{"compound": "a-InZnO (In:Zn = 5:1)", "system": "O atom (bonded to 3 In and 1 Zn at 2.03 to 2.36 Å), defect-free, melt-quenched sample 1", "method": "DFT-r2SCAN", "remark": "such values missed their lab check; a learned potential made the glass", "NQCC C_Q for ¹⁷O [MHz]": 2.16, "asymmetry parameter of the nuclear quadrupole interaction": 0.71}
{"compound": "bare Ir(111)", "system": "reaction AlHMe2 → AlMe2* + H* (dissociative adsorption), 1.02 nm² cell", "method": "RPBE//r²SCAN+rVV10", "remark": "not checked against measurements; other bonds change too", "energy change on going from the separated reactants to the product [eV]": -2.40}
{"compound": "monoclinic P21/c HfO2 with 6.25% cation-site Sc doping and 1.56% of O sites vacant for charge compensation", "system": "Hf30Sc2O63 SQS supercell, one configuration, matched to the polar phase's (001) plane at -1% biaxial strain, own lowest-energy orientation", "method": "DFT-r2SCAN", "remark": "not checked against measurements", "shortest edge length of the pseudo-cubic unit cell [Å]": 4.980, "intermediate pseudocubic lattice parameter [Å]": 5.188, "longest pseudocubic lattice parameter [Å]": 5.319}
{"compound": "RbHg2", "space_group": "Imma, no. 74", "system": "r2SCAN-optimized geometry with lattice parameters a < b < c", "method": "PBEsol + Boltzmann transport with a constant mean free path", "remark": "not checked against measurements", "Δρ⊥/ρ0 (orbital, averaged over three axes, Bλ = 100 T·nm) [%]": 2.2, "Δρ⊥/ρ0 (orbital, averaged over three axes, Bλ = 1000 T·nm) [%]": 50, "longitudinal Lorentz-force magnetoresistance Δρ/ρ0 (three-axis mean, B × mean free path = 100 T nm) [%]": 2.0, "longitudinal Lorentz-force magnetoresistance Δρ/ρ0 (three-axis mean, B × mean free path = 1000 T nm) [%]": 31}
{"compound": "wurtzite Al0.75Sc0.25N with Ga on 16.7% of the cation sites", "system": "(0001) film at +3% biaxial strain, one quasi-random Al28Sc12Ga8N48 cell, lowest unconstrained path found for polarization reversal in 48 formula units", "method": "HSE06 on r²SCAN+rVV10 geometries", "theoretical Eg (at the transition state) [eV]": 3.80}
{"compound": "(0001)-oriented wurtzite Al0.67Sc0.33N between short-circuited carbon-terminated TiC(111) electrodes", "system": "film thickness 8 cation layers, ordered zigzag chains of the minor cation, B1-TiC constrained to the film's in-plane lattice, one domain", "method": "r²SCAN+rVV10", "remark": "this method missed its lab check; the electrode is strained by up to 7.1%; an electrode reconstructed; an interface reacted; a band edge is near the Fermi level in r2SCAN+rVV10, so carriers may spill into the film; includes any change in the interface's bonding", "electron barrier change ΔΦn upon polarization switching (away from the electrode minus toward it) [eV]": 1.52, "change in electron Schottky barrier height on polarization reversal, scaled to a thick film (P away from minus toward the electrode) [eV]": 1.75, "effective interfacial screening length [Å]": 0.073}
{"compound": "a single Cu adatom on one layer of pseudomorphic Ag on Pt(111)", "method": "DFT-PBEsol", "remark": "the added element's arrangement is assumed", "nearest-neighbour distance to Ag at the preferred adsorption site [Å]": 2.51, "height above the topmost atom of the clean surface at the most stable adsorption site [Å]": 1.90, "q_Bader at the most stable adsorption site [e]": 0.11, "abs(ms) of the adatom from Hirshfeld partitioning, lowest-energy adsorption site [μ_B]": 0.00, "E(hcp) − E(fcc) [eV]": 0.015}
{"compound": "InGaZnO4 (amorphous)", "system": "O atom (neighbours Ga at 1.86 Å (which has 4 O), Ga at 1.88 Å (4 O), In at 2.20 Å (5 O); 2.41 Å from the defect) at an O vacancy (charge +2; the missing O was bonded to 2 Ga and 1 Zn; nearest metals Ga at 1.6 Å, Zn at 1.9 Å, Zn at 2.5 Å, Ga at 2.8 Å and Zn at 3.1 Å), 1 eV smearing, energy calibration from the experimental ZnO peak position", "method": "r²SCAN with a full core hole", "remark": "such values missed their lab check; a learned potential made the glass; includes a lasting rearrangement of the glass", "oxygen K-edge photoabsorption onset (defined by σ reaching 0.25 Mb) [eV]": 532.10, "O K-edge XAS intensity-weighted average energy (IWAE, 528–548 eV) [eV]": 538.52, "O K-edge XAS peak position (1st of 4 peaks) [eV]": 534.0, "energy position of oxygen K-edge XANES peak 2 of 4 [eV]": 536.7, "O K-edge XAS peak energy E_peak (3rd of 4) [eV]": 542.6, "energy of the 4th of 4 peaks in the oxygen K-edge X-ray absorption spectrum [eV]": 547.0}